ordered AgCd0.5Zn0.5 (space group No. 123), (101) face / r2SCAN+rVV10 / surface energy per unit area: 1.23 J/m^2
SbSeI (space group Pnma), (102) surface / r2SCAN+rVV10 / surface energy per unit area: 0.25 J/m^2
WTi3C4 (space group No. 166), (01-18) face / r2SCAN+rVV10 / surface energy per unit area: 1.91 J/m^2
L12 Ni3Ge, (221) face / r2SCAN / surface energy per unit area: 2.04 J/m^2
Sn2CuAs3 (space group No. 9), (11-1) face / RPBE / surface energy per unit area: 0.37 J/m^2
PbCa (space group No. 123), (110) face / r2SCAN+rVV10 / surface energy per unit area: 0.66 J/m^2
Ti3Se4 (space group P63/m), (21-31) surface / PBEsol / surface energy per unit area: 0.82 J/m^2
Rh2Si (space group No. 62), (013) face / r2SCAN / surface energy per unit area: 2.09 J/m^2
Ti4Hg2N (space group Fd-3m), (211) surface / r2SCAN+rVV10 / surface energy per unit area: 1.67 J/m^2
InCdAgS3 (space group No. 8), (010) face / r2SCAN+rVV10 / surface energy per unit area: 0.53 J/m^2
Cr2GaC (space group P63/mmc), (10-10) surface / r2SCAN / surface energy per unit area: 1.87 J/m^2
Sc2Sb (space group P4/nmm), (001) surface / r2SCAN / surface energy per unit area: 0.84 J/m^2
Bi3RhMn (space group No. 65), (010) face / r2SCAN+rVV10 / surface energy per unit area: 0.27 J/m^2
skutterudite iridium triarsenide, (310) face / r2SCAN (remark: may be polar) / surface energy per unit area: 1.43 J/m^2
Ru5Nb3B2 (space group No. 127), (310) face / r2SCAN / surface energy per unit area: 3.04 J/m^2
ordered Ga0.25Al1.75O3 (space group No. 148), (10-11) face / r2SCAN / surface energy per unit area: 1.84 J/m^2
Pd2Zr4N (space group No. 227), (211) face / r2SCAN / surface energy per unit area: 2.03 J/m^2
NaGe3Te4 (space group No. 65), (010) face, another termination / r2SCAN+rVV10 (remark: perhaps lowered by a distortion) / surface energy per unit area: 0.34 J/m^2
Zr8N5 (space group No. 115), (100) face / r2SCAN+rVV10 / surface energy per unit area: 1.90 J/m^2
calcium metaniobate (CaNb2O6) (space group No. 62), (110) face / r2SCAN / surface energy per unit area: 1.06 J/m^2
T2-Nb5SiB2, (211) face / r2SCAN / surface energy per unit area: 2.90 J/m^2
InAg5Ca (space group No. 119), (110) face / r2SCAN / surface energy per unit area: 0.79 J/m^2
Al3Ag7 (space group No. 59), (010) face / r2SCAN / surface energy per unit area: 0.94 J/m^2
RhSe2Cl7 (space group No. 14), (110) face / r2SCAN+rVV10 / surface energy per unit area: 0.15 J/m^2
Hf2In (space group I4/mcm), (312) surface / r2SCAN / surface energy per unit area: 1.57 J/m^2
V2ZrC (space group No. 65), (021) face / r2SCAN+rVV10 / surface energy per unit area: 2.37 J/m^2
Cd2MgSe3 (space group No. 36), (310) face / r2SCAN / surface energy per unit area: 0.38 J/m^2
ZrY3O (space group No. 221), (110) face / r2SCAN+rVV10 / surface energy per unit area: 1.41 J/m^2
SnTi7O16 (space group No. 1), (011) face / r2SCAN / surface energy per unit area: 1.16 J/m^2
Ni2Co2MgY (space group No. 44), (101) face / r2SCAN / surface energy per unit area: 1.78 J/m^2
Ta3Si2 (space group P4/mbm), (211) surface / r2SCAN / surface energy per unit area: 2.13 J/m^2
RhDySb (space group No. 62), (201) face / r2SCAN / surface energy per unit area: 1.19 J/m^2